crystal	case	theory	remark	electronic adsorption energy ΔE_ads, exothermic negative [eV]
CoCp(CO)2 adsorbed on bare hexagonal La2O3(0001)	molecular adsorption, coverage 0.83 nm⁻²	ωB97M-V//r2SCAN+rVV10	not checked against measurements	-0.99